Calculated properties

Q: What does DFT-LDA give for tetragonal HfO2:Y,Nb (P42/nmc, 6.25% Y and 6.25% Nb relative to all cations) (clamped to the polar phase's (001) plane at 0% biaxial strain, in its own lowest orientation, one quasi-random Hf28Y2Nb2O64 cell) (remark: the same calculation in r2SCAN+rVV10 missed its lab check; the tetragonal cell is distorted, and is tetragonal only on average)?
A: The mean static permittivity (at fixed strain) is 45.9, the static permittivity normal to the film (at fixed strain, with its fourfold axis in the film's plane) is 58.0, the lowest principal static permittivity (at fixed strain) is 19.3, the middle principal static permittivity (at fixed strain) is 56.2 and the highest principal static permittivity (at fixed strain) is 62.3.

Q: What does DFT (PBEsol) give for orthorhombic Pca2₁ HfO2 ((011) film at +2% biaxial strain) (remark: not checked against measurements)?
A: The mean static permittivity (at fixed strain) is 24.6, the static permittivity normal to the film (at fixed strain) is 24.7, the mean optical permittivity is 5.12, the static permittivity along the long axis a (at fixed strain) is 21.5, the static permittivity along b (at fixed strain) is 26.8 and the static permittivity along the polar axis c (at fixed strain) is 25.4.

Q: What does r2SCAN meta-GGA give for polar orthorhombic HfO2 (space group 29) with cation-site Gd at 6.25% and compensating O vacancies on 1.56% of the O sublattice ((001) film at 0% biaxial strain, one quasi-random Hf30Gd2O63 cell) (remark: not checked against measurements)?
A: The mean static permittivity (at fixed strain) is 21.9, the static permittivity normal to the film (at fixed strain) is 23.0, the mean optical permittivity is 4.66, the static permittivity along the long axis a (at fixed strain) is 19.3, the static permittivity along b (at fixed strain) is 23.4 and the static permittivity along the polar axis c (at fixed strain) is 23.0.

Task: estimate the HSE06 hybrid DFT result for Bi-doped monoclinic Hf0.5Zr0.5O2 (P21/c) with Bi on 12.5% of cation sites and charge-compensating vacancies on 3.12% of O sites (stress-free, one quasi-random Hf14Zr14Bi4O62 cell).
Answer: mean static permittivity (at fixed strain) 20.7, lowest principal static permittivity (at fixed strain) 17.4, middle principal static permittivity (at fixed strain) 20.9 and highest principal static permittivity (at fixed strain) 23.9

Q: What does DFT (PBEsol) give for polar orthorhombic ZrO2 (space group 29) with cation-site Nd at 6.25% and compensating O vacancies on 1.56% of the O sublattice ((001) film at +2% biaxial strain, one quasi-random Zr30Nd2O63 cell) (remark: not checked against measurements)?
A: The mean static permittivity (at fixed strain) is 29.8, the static permittivity normal to the film (at fixed strain) is 31.5, the mean optical permittivity is 5.44, the static permittivity along the long axis a (at fixed strain) is 24.2, the static permittivity along b (at fixed strain) is 33.7 and the static permittivity along the polar axis c (at fixed strain) is 31.5.

Task: estimate the DFT (PBEsol) result for a TiO2/HfO2 superlattice (rutile phase, (110) stacking) (2 and 2 cation planes in turn, stress-free, space group P-1, the ideal rutile cell's axes a ≤ b, single domain at 0 K and fixed strain) (remark: the same calculation in r2SCAN+rVV10 missed its lab check; undoped rutile TiO2 comes out much too soft).
Answer: mean static permittivity 51.3, static permittivity normal to the layers 44.4, static permittivity along a 33.8, static permittivity along b 35.1 and static permittivity along c 85.2

Q: What does DFT (PBEsol) give for a perovskite-type SrTiO3/LaAlO3 superlattice with (110) interfaces (1 and 1 cation planes in turn, stress-free, space group Pmma, pseudocubic axes a ≤ b, single domain at 0 K and fixed strain) (remark: the same calculation in r2SCAN+rVV10 missed its lab check; its symmetry isn't settled; omits the quantum motion that keeps real SrTiO3 non-polar)?
A: The mean static permittivity is 44.4, the static permittivity normal to the layers is 55.9, the static permittivity along a is 40.6, the static permittivity along b is 40.6 and the static permittivity along c is 51.9.

Task: estimate the r2SCAN+rVV10 result for polar orthorhombic Hf0.5Zr0.5O2 (space group 29) with cation-site Ga at 6.25% and compensating O vacancies on 1.56% of the O sublattice ((001) film at +2% biaxial strain, one quasi-random Hf15Zr15Ga2O63 cell) (remark: not checked against measurements).
Answer: mean static permittivity (at fixed strain) 26.6, static permittivity normal to the film (at fixed strain) 29.1, mean optical permittivity 4.81, static permittivity along the long axis a (at fixed strain) 20.9, static permittivity along b (at fixed strain) 29.9 and static permittivity along the polar axis c (at fixed strain) 29.1

Task: estimate the DFT-LDA result for tetragonal Hf0.5Zr0.5O2 (P42/nmc) with cation sites 3.12% occupied by Mg and O sites 1.56% vacant for compensation and 3.12% vacant uncompensated (stress-free, one quasi-random Zr16Hf15MgO61 cell) (remark: the same calculation in r2SCAN+rVV10 missed its lab check; the tetragonal cell is distorted, and is tetragonal only on average; the cell is held, and may deform if free).
Answer: mean static permittivity (at fixed strain) 31.9, lowest principal static permittivity (at fixed strain) 21.5, middle principal static permittivity (at fixed strain) 36.4 and highest principal static permittivity (at fixed strain) 37.9

Q: What does HSE06 hybrid DFT give for W-doped monoclinic HfO2 (P21/c) with 12.5% of cation sites doped and charge-compensating cation vacancies on 6.25% of cation sites (stress-free, one quasi-random Hf26W4O64 cell)?
A: The mean static permittivity (at fixed strain) is 17.7, the lowest principal static permittivity (at fixed strain) is 15.2, the middle principal static permittivity (at fixed strain) is 18.6 and the highest principal static permittivity (at fixed strain) is 19.3.

Q: What does r2SCAN meta-GGA give for tetragonal (P42/nmc) HfO2 with Sc on 6.25% of the cation sites and compensating vacancies on 1.56% of the O sites (clamped to the polar phase's (111) plane at -1% biaxial strain, in its own lowest orientation, one quasi-random Hf30Sc2O63 cell) (remark: the same calculation in r2SCAN+rVV10 missed its lab check; the tetragonal cell is distorted, and is tetragonal only on average)?
A: The mean static permittivity (at fixed strain) is 33.4, the static permittivity normal to the film (at fixed strain, with its fourfold axis at about 55° to the film's normal) is 31.4, the lowest principal static permittivity (at fixed strain) is 19.4, the middle principal static permittivity (at fixed strain) is 34.9 and the highest principal static permittivity (at fixed strain) is 45.8.

Task: estimate the DFT-LDA result for tetragonal (P42/nmc) Hf0.5Zr0.5O2 with Sn on 6.25% of the cation sites (stress-free, one quasi-random Hf15Zr15Sn2O64 cell) (remark: the same calculation in r2SCAN+rVV10 missed its lab check; functionals disagree widely).
Answer: mean static permittivity (at fixed strain) 52.5, lowest principal static permittivity (at fixed strain) 24.9, middle principal static permittivity (at fixed strain) 64.8 and highest principal static permittivity (at fixed strain) 67.7

Task: estimate the r2SCAN+rVV10 with PBEsol's Born charges and ε∞ result for Ba-doped SrTiO3 perovskite (4 Ba replacing Sr per 8 f.u.) (one quasi-random cell, (001) film at +1% biaxial strain, space group Ama2, pseudocubic axes a ≤ b, single domain at 0 K and fixed strain) (remark: this method missed its lab check; for one orientation of the dopants; the cell is polar, so this may be a frozen ferroelectric's response; omits the quantum motion that keeps real SrTiO3 non-polar).
Answer: mean static permittivity 136, static permittivity normal to the film 300, static permittivity along a 54.3, static permittivity along b 54.3 and static permittivity along c 300

Q: What does DFT (PBEsol) give for (Y, Al) co-substituted perovskite CaTiO3 (3 Y on Ca sites and 3 Al on Ti sites per 8 formula units) (one quasi-random cell, stress-free, space group P1, pseudocubic axes a ≤ b ≤ c, single domain at 0 K and fixed strain) (remark: the same calculation in r2SCAN+rVV10 missed its lab check; the perovskite cell's tilts and polarity may come from its cation order; the cell is polar, so this may be a frozen ferroelectric's response; r2SCAN+rVV10 overestimates undoped CaTiO3's permittivity)?
A: The mean static permittivity is 59.0, the static permittivity along a is 61.4, the static permittivity along b is 74.4 and the static permittivity along c is 41.3.

Q: What does r2SCAN+rVV10 give for polar orthorhombic ZrO2 (space group 29) with cation-site Yb at 18.8% and compensating O vacancies on 4.69% of the O sublattice (stress-free, one quasi-random Zr26Yb6O61 cell) (remark: the polar phase is strongly distorted)?
A: The mean static permittivity (at fixed strain) is 28.2, the static permittivity along the long axis a (at fixed strain) is 23.9, the static permittivity along b (at fixed strain) is 25.8 and the static permittivity along the polar axis c (at fixed strain) is 34.9.

Q: What does r2SCAN+rVV10 with PBEsol's Born charges and ε∞ give for perovskite SrTiO3 with 2 Sn for Ti in 8 formula units (one quasi-random cell, stress-free, space group Cmc21, pseudocubic axes a ≤ b ≤ c, single domain at 0 K and fixed strain) (remark: this method missed its lab check; a very soft mode makes the permittivity uncertain along one axis; functionals disagree over twofold along one direction; the cell is polar, so this may be a frozen ferroelectric's response; its symmetry isn't settled; omits the quantum motion that keeps real SrTiO3 non-polar)?
A: The mean static permittivity is 1610, the static permittivity along a is 65.5, the static permittivity along b is 2390 and the static permittivity along c is 2390.

Q: What does r2SCAN+rVV10 give for tetragonal (P42/nmc) Hf0.5Zr0.5O2 doped with 6.25 at.% Ce (cation basis) (clamped to the polar phase's (111) plane at -2% biaxial strain, in its own lowest orientation, one quasi-random Hf15Zr15Ce2O64 cell) (remark: this method missed its lab check; the tetragonal cell is distorted, and is tetragonal only on average)?
A: The mean static permittivity (at fixed strain) is 26.0, the static permittivity normal to the film (at fixed strain, with its fourfold axis at about 55° to the film's normal) is 24.3, the lowest principal static permittivity (at fixed strain) is 17.2, the middle principal static permittivity (at fixed strain) is 28.7 and the highest principal static permittivity (at fixed strain) is 32.3.

Q: What does DFT-LDA give for (Zn, La) co-substituted perovskite SrTiO3 (1 Zn on Ti sites and 2 La on Sr sites per 8 formula units) (lowest arrangement found, stress-free, space group P1, pseudocubic axes a ≤ b ≤ c, single domain at 0 K and fixed strain) (remark: the same calculation in r2SCAN+rVV10 missed its lab check; the cell is polar, so this may be a frozen ferroelectric's response; omits the quantum motion that keeps real SrTiO3 non-polar)?
A: The mean static permittivity is 144, the static permittivity along a is 123, the static permittivity along b is 187 and the static permittivity along c is 121.

Q: What does DFT-LDA give for Ga-doped monoclinic Hf0.5Zr0.5O2 (P21/c) with Ga on 12.5% of cation sites and charge-compensating vacancies on 3.12% of O sites (clamped to the polar phase's (001) plane at +2% biaxial strain, in its own lowest orientation, one quasi-random Hf14Zr14Ga4O62 cell) (remark: not checked against measurements)?
A: The mean static permittivity (at fixed strain) is 17.9, the static permittivity normal to the film (at fixed strain, with its long axis in the film's plane and its twofold axis in the film's plane) is 19.9, the mean optical permittivity is 4.98, the lowest principal static permittivity (at fixed strain) is 15.9, the middle principal static permittivity (at fixed strain) is 17.9 and the highest principal static permittivity (at fixed strain) is 19.9.

Task: estimate the DFT (PBEsol) result for ZrO2:Y (monoclinic P21/c, Y = 12.5% of cations, compensating V_O = 3.12% of O sites, adjacent cation planes ⊥ polar-phase b filled sequentially with Y) (stress-free, Zr28Y4O62 cell).
Answer: mean static permittivity (at fixed strain) 20.1, mean optical permittivity 5.11, lowest principal static permittivity (at fixed strain) 17.3, middle principal static permittivity (at fixed strain) 21.2 and highest principal static permittivity (at fixed strain) 21.9

Q: What does DFT (PBEsol) give for Hf-doped rutile TiO2 (1 Hf replacing Ti in 8 formula units) ((110) film clamped to the lattice of IrO2, space group Imm2, the ideal rutile cell's axes a ≤ b, single domain at 0 K and fixed strain) (remark: the same calculation in r2SCAN+rVV10 missed its lab check; functionals give different space groups; for one orientation of the dopants; the cell is polar, so this may be a frozen ferroelectric's response; undoped rutile TiO2 comes out much too soft)?
A: The mean static permittivity is 195, the static permittivity normal to the film is 195, the static permittivity along a is 253, the static permittivity along b is 253 and the static permittivity along c is 78.5.

Task: estimate the r2SCAN meta-GGA result for polar orthorhombic Hf0.5Zr0.5O2 (space group 29) with cation-site Sc at 12.5% and compensating O vacancies on 3.12% of the O sublattice ((001) film at -2% biaxial strain, one quasi-random Hf14Zr14Sc4O62 cell) (remark: not checked against measurements; the polar phase is strongly distorted).
Answer: mean static permittivity (at fixed strain) 28.0, static permittivity normal to the film (at fixed strain) 38.8, mean optical permittivity 4.81, static permittivity along the long axis a (at fixed strain) 20.8, static permittivity along b (at fixed strain) 24.4 and static permittivity along the polar axis c (at fixed strain) 38.8

Q: What does r2SCAN meta-GGA give for monoclinic (P21/c) HfO2 with La on 6.25% of the cation sites, compensating vacancies on 1.56% of the O sites and uncompensated vacancies on 1.56% of the O sites (stress-free, one quasi-random Hf30La2O62 cell) (remark: not checked against measurements)?
A: The mean static permittivity (at fixed strain) is 18.8, the mean optical permittivity is 4.82, the lowest principal static permittivity (at fixed strain) is 15.8, the middle principal static permittivity (at fixed strain) is 19.5 and the highest principal static permittivity (at fixed strain) is 21.2.

Q: What does DFT-LDA give for (Al, Ta) co-doped rutile TiO2 with 1 Al and 1 Ta on Ti sites in 8 formula units (lowest arrangement found, (101) film clamped to the lattice of IrO2, space group P1, the ideal rutile cell's axes, single domain at 0 K and fixed strain) (remark: the same calculation in r2SCAN+rVV10 missed its lab check; for one orientation of the dopants; undoped rutile TiO2 comes out much too soft)?
A: The mean static permittivity is 103, the static permittivity normal to the film is 102, the static permittivity along a is 126, the static permittivity along b is 95.4 and the static permittivity along c is 86.9.